Calculations on an O atom (bonded to 1 In and 2 Ga; 2.87 Å from the defect) at an O vacancy holding two H (charge +2; as one H on metal and a hydroxyl; the missing O was bonded to 2 Ga and 1 Zn; nearest metals Ga at 1.9 Å, Ga at 1.9 Å, Zn at 2.6 Å, In at 3.6 Å and Ga at 3.8 Å) in amorphous InGaZnO4 of low density (5.24 g/cm³) with HSE06 on r2SCAN geometries (remark: such values missed their lab check; a learned potential made the glass; the sign means little, as η is near 1) yield a nuclear quadrupole coupling constant C_Q of ¹⁷O of -4.07 MHz.